Mo₄S₅Se₃ (P3m1, No. 156), point defect Fe_Mo (site 1 of 4), 1-in-12 replacement by PBE+D3(BJ) => energy of substitution 2.6 eV
GeSi₂N₄ (P2₁/m, No. 11), point defect Sb_Ge, 1-in-4 replacement by SevenNet-0 (machine-learned potential) => energy of substitution 2.7 eV
NbReSi (P31m), Ge substituting for Si (6-fold site), 1 in 9 by GGA-PBEsol (remark: doubtful: it includes the strain energy of another functional's geometry) => energy of substitution 1.1 eV
WMoSSe3 (P3m1), Nb substituting for Mo, 1 in 4 by PBE+D3(BJ) => energy of substitution -0.7 eV
Mo₂SeTe₃ (P3m1, No. 156), point defect Bi_Se, 1-in-4 replacement by r2SCAN+D3(BJ)-ATM => energy of substitution 2.0 eV
Y₂ScInN₄ (R3̄m, No. 166), point defect Sn_Sc, 1-in-4 replacement by GGA-PBE (remark: doubtful: it includes the strain energy of another functional's geometry) => energy of substitution 5.3 eV
YPd₃N₂I₂ (Cc, No. 9), point defect Te_I (3-fold site), 1-in-8 replacement by r2SCAN+rVV10 (remark: doubtful: it includes the strain energy of another functional's geometry) => energy of substitution 1.0 eV
WMoSeTe₃ (P3m1, No. 156), point defect I_Te (site 1 of 3), 1-in-12 replacement by DFT-LDA (remark: doubtful: it includes the strain energy of another functional's geometry) => energy of substitution 0.6 eV
Zr3TiN4 (P4/mmm), Pb substituting for Zr (site 1 of 2), under +0.75% of biaxial strain in the (001) plane, 1 in 12 by GGA-PBEsol (remark: doubtful: it includes the strain energy of another functional's geometry) => energy of substitution 7.0 eV
Al₂GaB₃N₃P₃ (P6̄2m, No. 189), point defect Si_Al, 1-in-6 replacement by PBE+D3(BJ) => energy of substitution -0.2 eV
AlGaP₂ (P4̄m2, No. 115), point defect Se_P, 1-in-16 replacement by revPBE+D3(BJ) (remark: doubtful: it includes the strain energy of another functional's geometry) => energy of substitution 0.6 eV
Sc₂TeSe (P3m1, No. 156), point defect I_Te (site 2 of 3), 1-in-9 replacement by PBE+D3(BJ) => energy of substitution 0.6 eV
GeSi₂ (P3̄m1, No. 164), point defect As_Si (next to 1 Ge and 3 Si), -1.2% biaxial strain in the (0001) plane (cubic {111}), 1 in 36 substituted by GGA-PBEsol => energy of substitution 0.4 eV
HfZr₃CN₃ (Pmmm, No. 47), point defect W_Hf, 1-in-4 replacement by r²SCAN (remark: doubtful) => energy of substitution 4.1 eV
Mg₂PCl (R3m, No. 160), point defect Se_Cl, 1-in-7 replacement by PBE+D3 (remark: doubtful: it includes the strain energy of another functional's geometry) => energy of substitution 0.6 eV
GeBiSbSe₄, point defect Mg_Sb in a sheet, 1-in-4 replacement by GGA-PBE (remark: doubtful: it includes the strain energy of another functional's geometry) => energy of substitution -1.9 eV
HfTi₂TaSi₈ (Pm, No. 6), substitutional vanadium impurity at the titanium site (site 2 of 2), 1-in-4 replacement by optB88-vdW (remark: doubtful: it includes the strain energy of another functional's geometry) => energy of substitution 1.1 eV
HgZnS2 (P3m1), P substituting for S (site 1 of 6), 1 in 18 by r²SCAN => energy of substitution 1.6 eV
Ga5AlN3P3 (P3m1), O substituting for N (next to 4 Ga), 1 in 12 by GGA-PBEsol (remark: doubtful) => energy of substitution -1.7 eV
In₂AlAs₃ (P3m1, No. 156), point defect Si_As (site 5 of 6), 1-in-24 replacement by r²SCAN => energy of substitution 1.7 eV
Zr2InC MAX phase (P63/mmc), Cl substituting for C, 1 in 8 by LAK (remark: doubtful: it includes the strain energy of another functional's geometry) => energy of substitution 1.6 eV
In2AlGaP2As2 (Fmm2), Sn substituting for Al, 1 in 4 by GGA-PBEsol (remark: doubtful) => energy of substitution 1.5 eV
IrCuAl₄ (I422, No. 97), point defect Cd_Al, 1-in-16 replacement by GGA-PBEsol => energy of substitution 0.9 eV
Hf₂ZrBC₂ (P3m1, No. 156), point defect Ta_Zr, 1-in-4 replacement by PET-OMat-S (machine-learned potential) => energy of substitution -0.1 eV
GeSi3C3Sn (P3m1), Al substituting for Ge, 1 in 4 by GGA-PBEsol => energy of substitution -0.2 eV
SnC (P3m1), Sb substituting for Sn (site 1 of 5), 1 in 15 by GGA-PBEsol => energy of substitution 1.7 eV
MoSnS₄ (P6̄m2, No. 187), point defect Bi_Sn, 1-in-4 replacement by GGA-PBE (remark: doubtful: it includes the strain energy of another functional's geometry) => energy of substitution 1.3 eV
TaWN₂ (P6̄m2, No. 187), point defect P_N, 1-in-18 replacement by r²SCAN => energy of substitution 2.0 eV
Hf3Ti3C2N4 (Cm), Sn substituting for Ti (next to 1 C and 5 N), 1 in 9 by GGA-PBEsol => energy of substitution 6.0 eV
ScTiN₂ (P4/mmm, No. 123), point defect Pb_Sc, 1-in-8 replacement by optB88-vdW (remark: doubtful: it includes the strain energy of another functional's geometry) => energy of substitution 9.5 eV
antimony tribromide (SbBr₃) (R3̄, No. 148), point defect Cd_Sb, 1-in-8 replacement by PBE+D3(BJ) => energy of substitution 0.2 eV
HfTaNb₂C₄ (P4/mmm, No. 123), point defect Sn_Ta, 1-in-4 replacement by GGA-PBEsol => energy of substitution 5.4 eV